DFT results

1. niobium nickel arsenide (NbNiAs) (Pnma), (001) face, 3.6 Å slab: PBEsol work function 3.99 eV
2. Sr2Pd2Ag intermetallic (P4/mbm), (100) face, 18.5 Å slab: TM work function 2.50 eV